Simulation summary

[DFT-PBEsol] LaIn2 in Cmmm, on the lattice of CeIn2: modulus of rigidity (Hill average) = 38.20 GPa, Hill-averaged Young's modulus = 97.87 GPa, Voigt-Reuss-Hill Poisson ratio ν_VRH = 0.281, vL (polycrystal) = 3.950 km s⁻¹, vt (polycrystal) = 2.180 km s⁻¹, Debye characteristic temperature from elastic data = 246.1 K
[DFT-r2SCAN] KAlTe2 in I4/mcm, no. 140: modulus of rigidity (Hill average) = 13.93 GPa, Hill-averaged Young's modulus = 34.27 GPa, E − E(C2/c) = -14.40 meV per atom, Voigt-Reuss-Hill Poisson ratio ν_VRH = 0.230, vL (polycrystal) = 3.123 km s⁻¹
[SG4] Nb3ZnIn2 in P4/mmm, no. 123: modulus of rigidity (Hill average) = 61.07 GPa, Hill-averaged Young's modulus = 161.2 GPa, C11 = 286.3 GPa, C12 = 68.12 GPa, C13 = 104.9 GPa, C33 = 218.6 GPa
[PET-OMat-S (machine-learned potential)] KCuH3 in P63/mmc, no. 194: modulus of rigidity (Hill average) = 17.17 GPa, Hill-averaged Young's modulus = 43.09 GPa, C11 = 45.82 GPa, C12 = 16.04 GPa, C13 = 3.72 GPa, C33 = 148.2 GPa
[DFT-PBEsol] CdS in P42/mnm: modulus of rigidity (Hill average) = 10.46 GPa, Hill-averaged Young's modulus = 29.53 GPa, C11 = 58.12 GPa, C12 = 52.02 GPa, C13 = 49.72 GPa; vs measured: CdS (hexagonal, P63mc): shear modulus = 15 GPa (293 K, polycrystal average from single-crystal data), Young's modulus = 42 GPa (polycrystal, 293 K)
[MACE-MPA-0 (machine-learned potential)] FeHfF6 in R-3, no. 148: modulus of rigidity (Hill average) = 15.58 GPa, Hill-averaged Young's modulus = 40.39 GPa, Voigt-Reuss-Hill Poisson ratio ν_VRH = 0.296, vL (polycrystal) = 3.602 km s⁻¹, vt (polycrystal) = 1.938 km s⁻¹, Debye characteristic temperature from elastic data = 248.5 K
[SevenNet-l3i5 (machine-learned potential)] Pt2Cu7 in P-31m, no. 162: modulus of rigidity (Hill average) = 52.12 GPa, Hill-averaged Young's modulus = 143.4 GPa, C11 = 283.8 GPa, C12 = 158.8 GPa, C13 = 135.4 GPa, C33 = 295.5 GPa
[SevenNet-l3i5 (machine-learned potential)] CoPt3Pd4 in C2/m, no. 12: modulus of rigidity (Hill average) = 61.84 GPa, Hill-averaged Young's modulus = 168.0 GPa, Voigt-Reuss-Hill Poisson ratio ν_VRH = 0.358, vL (polycrystal) = 4.346 km s⁻¹, vt (polycrystal) = 2.044 km s⁻¹, Debye characteristic temperature from elastic data = 277.7 K